## zincite (OZn), Mg_Zn-Cu_Zn pair, charge 0, spin 1/2, about C1 symmetry, nucleus: Zn with 4 O at 1.96 to 1.99 Å, 3.17 Å from the atom with the most spin
r2SCAN on HSE06 geometries results
⁶⁷Zn quadrupolar coupling constant CQ: 5.17 MHz
site spin magnetisation (Voronoi-cell integration): 0.002 electrons

## BH2Br···AlH2Br product complex formed by gas-phase ligand exchange between BHBr2 and AlH3, singlet
ωB97X-D3(BJ) results
d(Al–Br) for the bond formed by the reaction: 2.24 Å
Al-Br MBO (bond formed on reaction): 1.19

## elementary step Si3H8* → SiH3SiH2SiH2* + H* on CoSi2(111) (Si termination) with N,N'-diisopropylacetamidinate pre-adsorbed at 1.3 per nm², 1.49 nm² cell, iPr-amd: N,N'-diisopropylacetamidinate
optB88-vdW//rev-vdW-DF2 results
remark: the same calculation in rev-vdW-DF2 missed its lab check on clean surfaces' barriers; the clean surface's cell may differ in width; the clean surface's value is doubtful
transition-state energy relative to that on the clean surface, both referenced to the gas phase: 0.39 eV

## the gas-phase dissociative electron attachment e⁻ + Cr(C2H4)(CO)4 → Cr(C2H4)(CO)3⁻ + CO
PBE0-D3(BJ)//ωB97X-D3(BJ) results
remark: not checked against measurements; the double hybrid and the other functionals disagree
reaction threshold energy from thermochemistry at 0 K: 0.05 eV

## the reaction Mo(PF3)2* → Mo(PF3)* + PF3* on Mo/N-terminated β-Mo2N(001)
r2SCAN+rVV10//rev-vdW-DF2 results
remark: the same calculation in rev-vdW-DF2 missed its lab check; the barrier may be far too high, as the path may not begin at the reactant's lowest pose; no saddle, as the path falls straight to the products
activation energy along the proposed path, from the adsorbed reactant: 0.93 eV

## a-InGaZnO (In:Ga:Zn = 1:2:1), In atom (bonded to 6 O at 2.09 to 2.22 Å), defect-free, quenched sample 5
r2SCAN with semicore states results
remark: such values missed their lab check, which had only other elements; a learned potential made the glass
¹¹⁵In nuclear quadrupole coupling constant (C_Q): -137 MHz

## RuF5 + H2O2 → Ru(OOH)F4 + HF (gas-phase protonolysis)
r2SCAN-D4//ωB97X-D3(BJ) (ωB97X-V for some structures) results
remark: the same calculation in ωB97M-V missed its lab check on activation energies
enthalpy change from separated reactants to the quartet-path TS at 298 K: 25.5 kJ/mol

## clean (100) facet of TiC, ordered monolayer of the carboxylic acid C7H6O2 (R-COOH → RCOO* + ½ H2, R = phenyl), 4.29 molecules per nm², 2 per cell
BEEF-vdW on rev-vdW-DF2 geometries results
remark: this kind of calculation missed its lab check; such changes were mostly too negative
ΔΦ: -0.65 eV

## gaseous MnCp(C2H4)(CO)2, name: dicarbonyl(cyclopentadienyl)(ethylene)manganese
binary-encounter-Bethe (BEB) theory on Hartree-Fock orbitals with an ωB97M-V threshold results
remark: not checked against measurements
electron-impact total ionization cross section (TICS) at 8 eV: 0.0597 Å²
electron-impact total ionization cross section (TICS) at 10 eV: 0.491 Å²
electron-impact total ionization cross section (TICS) at 12 eV: 1.47 Å²
electron-impact total ionization cross section (TICS) at 15 eV: 3.15 Å²
electron-impact total ionization cross section (TICS) at 20 eV: 7.27 Å²
electron-impact total ionization cross section (TICS) at 30 eV: 14.7 Å²

## Ir_6 on clean monoclinic WO3(001), lowest form found, unreacted with the surface
rev-vdW-DF2 results
remark: the same calculation in r2SCAN+rVV10 missed its lab check
energy per metal atom referenced to the bulk phase of the metal: 2.25 eV
cluster binding energy per atom with respect to atoms in vacuum (> 0 if bound): 5.45 eV
dissociation energy into adsorbed 4-atom and 2-atom clusters: 2.91 eV
dissociation energy into adsorbed 3-atom and 3-atom clusters: 4.21 eV

## transition state of the gas-phase reaction Mo(MeCp)(CO)2(NO) + SiH(OSiH3)3 → MoH(CO)2(NO) + Si(OSiH3)3(cyclo[C(CH3)CHCHCHCH]), singlet path; second reactant: a molecular model of a hydride; surface modeled: silica
ωB97X-D3(BJ) results
bond-forming Si···C distance: 2.03 Å
Si–C Mayer bond order (forming bond): 0.72

## α-cristobalite SiO2(101) with 2.4 OSiMe3 and 2.4 OH per nm², Hf atom (in a molecule with no bond to the surface; bonded to 4 N) of intact adsorbed Hf(NEt2)4, coverage 0.61 per nm²
r2SCAN ΔSCF on r2SCAN+rVV10 geometries results
remark: its lab check passed, but had no case like this; one of several forms of this termination; its calibration, in a metal, may not carry over; less sure for a transition metal in a compound
BE(Hf 4f7/2) relative to E_vac of the surface prior to adsorption (single-line experimental calibration): 19.45 eV

## hawleyite (CdS), point defect Pt_Cd
DFT-HSE06 results
ZPL (e⁻ capture at q = +1): 1.26 eV
dFC (electron capture, initial charge state +1): 0.25 eV
average phonon energy for electron capture in charge state +1: 37 meV
classical activation energy for non-radiative electron capture by a centre of charge +1: 1.00 eV
vertical emission energy for radiative electron capture by the +1 state: 1.01 eV
emission linewidth at 300 K for electron capture by the +1 charge state: 0.29 eV

## SiMe3(NHSiMe3) adsorbed on GaN(0001), with NH2 on three in four of the top Ga atoms and NH3 on the rest, coverage 0.95 per nm², intact
r2SCAN+rVV10 results
remark: the slab has an unscreened polarization field
closest-contact distance between adsorbate H and surface N atoms not bonded to each other: 2.55 Å

## Cl dopant at the O site of amorphous In-Zn-O with cation ratio In:Zn = 2:1, at an O site originally bonded to Zn at 1.96 Å, Zn at 2.04 Å, In at 2.13 Å, In at 2.20 Å
HSE06 (relaxed in HSE06) results
remark: a learned potential made the glass; not checked against measurements; one site in one model
Fermi level, counted upwards from the conduction band minimum, at which the ion takes two electrons and parts into a neutral O vacancy and a distant ion (charge +1): 0.81 eV

## Ru interstitial in a-SiBCN with 8% H, charge +1, Fermi level at mid-gap, mean over cells' lowest sites
DD-PBE0 on r2SCAN geometries results
remark: not checked against measurements; the glass is a bond-switching model; the guest binds to a flaw of the glass in some cells; the glass settled further in some cells; charge or spin leaves the guest in some cells
E_sol (ref. free Ru atom): -3.92 eV

## [B(C2H3O2)2(OH)(H2O)] in aqueous solution, tetrahedral, singlet, ligand bound by 2 carboxyl O; ligand, in any protonation state: acetate
ωB97M-V/SMD//B3LYP-D4 with no outer waters results
q_IAO(B): 0.93 e
mean intrinsic atomic orbital charge per acetate ligand: -0.41 e
IAO charge on the water ligand: 0.27 e
sum of IAO atomic charges over the OH ligand: -0.38 e
q_IAO(most positive H): 0.455 e

## IrO2 in P42/mnm, tetragonal, carbon hopping between interstitial positions, at rest C takes a site of O and pushes that atom out, in the slowest direction, within the (001) plane
r2SCAN+rVV10 + harmonic transition-state theory on rescaled r2SCAN geometries and vibrations results
remark: not checked against measurements; most of the impurity would be trapped at vacancies, so a measured diffusivity would be lower
log10 diffusivity (m²/s, T = 100 °C): -31.8
log10 diffusivity (m²/s, T = 400 °C): -20.6
log10 diffusivity (m²/s, T = 800 °C): -15.5
apparent activation energy of the diffusion coefficient at 400 °C: 1.84 eV
log₁₀[D₀/(m² s⁻¹)] at 400 °C: -6.8

## amorphous oxide of Ga and Zn in the atomic ratio 1:5, O atom (bonded to 1 Ga and 3 Zn; 3.49 Å from the defect) at interstitial H (charge -1; as H on metal; nearest metals Zn at 1.7 Å, Zn at 2.0 Å, Zn at 2.4 Å, Zn at 2.5 Å and Zn at 2.9 Å)
HSE06 on r2SCAN geometries results
remark: such values missed their lab check; a learned potential made the glass; usually not the lowest form at this charge
¹⁷O QCC (C_Q): -3.23 MHz

## m-HfO2, point defect Os_Hf, charge +1, spin 3/2, about C1 symmetry, nucleus: O with 1 Os at 1.94 Å and 2 Hf at 2.11 Å, 1.94 Å from the atom with the most spin
DFT-HSE06 results
PAW-sphere p spin population of the atom: 0.067 electrons

## added La atom in a-In2O3, charge +3, Fermi level at mid-gap, mean over cells' lowest sites
HSE06 on r2SCAN geometries results
remark: not checked against measurements; a learned potential made the glass
E_sol (ref. free La atom): -12.93 eV

## hydroxylated alpha-phase Al2O3 (0001) with 15.3 × 10¹⁴ bridging OH groups per cm², C atom (in a molecule with no bond to the surface; bonded to 3 H and C; one of 3 alike) of intact adsorbed dicobalt hexacarbonyl tert-butylacetylene, coverage 0.73 per nm²
r2SCAN on r2SCAN+rVV10 geometries results
ground-state Bader charge of C: -0.03 e
net Bader charge of the core-ionized carbon atom, core-hole charge included: -1.10 e
adsorbate Bader electron gain in the core-hole state (overstates charge transfer): 0.05
difference between the highest and lowest initial-state C 1s shifts of like atoms: 0.18 eV

## Cu in Fm-3m, cubic, free-standing 1.14 nm thick (110) film, 9 atomic layers, with 5.5 O atoms/nm² adsorbed in an ordered layer on the top face
PBEsol on rescaled r2SCAN geometries results
remark: this method missed its lab check on elements' work functions
mean work function φ (upper and lower surfaces): 5.02 eV

## Ni3Sn4 in C2/m
DFT-HSE06 results
remark: not checked against measurements
AFS (sum of spin-up and spin-down): 21.9 Å⁻²
average carrier speed at the Fermi level: 9.02 ×10⁵ m/s
DOS at EF: 0.287 states/(eV atom)